| formula | system | theory | remark | core-level Mg 2p3/2 binding-energy shift (relative to the substrate's own line) [eV] | initial-state part of the Mg 2p3/2 shift (relative to the substrate's own line) [eV] | final-state (screening) part of the Mg 2p3/2 shift (relative to the substrate's own line) [eV] |
|---|---|---|---|---|---|---|
| clean MgO(100) | surface Mg atom (bonded to 5 O, and to N of the adsorbate; 0.1 Å above the adsorbate-free surface's top heavy atom; one of 2 alike) beside intact adsorbed SiH2(NEt2)2, adsorbed at an areal density of 0.57/nm² | r2SCAN ΔSCF on r2SCAN+rVV10 geometries | its lab check passed, but had no case like this | 0.58 | 0.51 | 0.07 |